alpha-quartz SiO2 (space group P3221), C on O's site next to C on O's site, charge -1, spin 1/2, about C1 symmetry, nucleus: O with 2 Si at 1.60 to 1.64 Å, 2.86 Å from the atom with the most spin | HSE06 | isotropic part of the ¹⁷O hyperfine tensor: -10.9 MHz | ¹⁷O axial hyperfine parameter b with A∥ = a + 2b: -1.74 MHz | ¹⁷O quadrupole coupling constant: -5.13 MHz | asymmetry parameter of the electric-field-gradient (EFG) tensor: 0.32 | ∫(ρ↑ − ρ↓) dV over the atom's Voronoi cell: 0.013 electrons | atomic s spin population ρ_s (PAW sphere): 0.001 electrons